Calculated properties

* hexagonal CdPdSm (10-10) in P-62m: DFT (r2SCAN) surface energy 1.16 J/m2